{"formula": "Ni6Pd5Ge6", "sg": "Cmm2, orthorhombic", "xc": "DFT-r2SCAN", "formation energy [eV per atom]": -0.4}
{"formula": "Y3Ge5Br", "sg": "Pmmn", "case": "element: Ge", "xc": "DFT-r2SCAN", "mean screening shift of Ge 3d5/2 [eV]": -0.31}
{"formula": "Mg3N6Te2 (01-15) surface", "sg": "R-3, rhombohedral", "xc": "r2SCAN+rVV10", "surface energy [J/m²]": 1.0}
{"formula": "Ga2SeS", "sg": "P-3m1, trigonal", "xc": "r2SCAN+rVV10", "density [g/cm³]": 4.51, "energy above competing phases [meV/atom]": 11, "cohesive energy [eV/atom]": 3.67}
{"formula": "Y8N7F", "sg": "Fm-3m, cubic", "xc": "DFT-r2SCAN", "calculated band gap [eV]": 0.0}
{"formula": "CaCdHf2O6", "sg": "R-3", "xc": "DFT-HSE06", "formation energy [eV per atom]": -3.0}
{"formula": "CsGe2Nb8Te8", "sg": "P4/m, tetragonal", "case": "no spin", "xc": "r2SCAN+rVV10", "density [g/cm³]": 6.50, "cohesive energy [eV/atom]": 5.06, "states at Fermi level [per eV per atom]": 0.124}
{"formula": "barium platinate", "sg": "P6_3/mmc, hexagonal", "xc": "DFT-r2SCAN", "calculated band gap [eV]": 2.2}